Simulation summary

[PET-OMat-S (machine-learned potential)] CaMgAgLa in F-43m: formation energy per atom = -0.17 eV atom⁻¹